[r2SCAN] polar orthorhombic (Pca21) Hf0.5Zr0.5O2 with Ba on 3.12% of the cation sites and compensating vacancies on 1.56% of the O sites, (111) film at 0% biaxial strain, one quasi-random Zr16Hf15BaO63 cell (remark: not checked against measurements): calculated VBM–CBM gap (counting any defect levels) = 4.32 eV